Calculated properties

| Formula | Symmetry | System | Method | Remark | Result |
|---|---|---|---|---|---|
| K₃AlP₂ | Ibam, orthorhombic | +2.4% equibiaxial strain in (001), other strain components zero | r2SCAN meta-GGA | doubtful | static dielectric constant 11 |
| S | Cmcm, orthorhombic | at 4 gigapascals | r2SCAN meta-GGA | - | calculated smallest direct gap 1.215 eV |
| LuOF | P21/c | - | HSE06 hybrid DFT | - | calculated band gap 6.4 eV |
| Ta₄VC₂N₃ | P3m1, trigonal | - | DFT-LDA | - | formation energy -1.0 eV/atom |
| Sr2NiZnN | P4/mmm | - | DFT (PBEsol) | - | lattice constant a 5.359 Å; lattice constant c 3.556 Å; density 5.094 g/cm³; mean distance to the nearest neighbour 2.426 Å |
| Mg2TiO4 | P-3m1 | - | HSE06 hybrid DFT | - | calculated smallest direct gap 6.128 eV |
| TaNiSi | C2/m | - | DFT (PBEsol) | - | volume 13 Å³/atom |
| Zr₂VIn₃ | R3̄m, rhombohedral | - | r2SCAN meta-GGA | - | lowest optical phonon at the zone centre (negative if imaginary) 38.10 cm⁻¹ |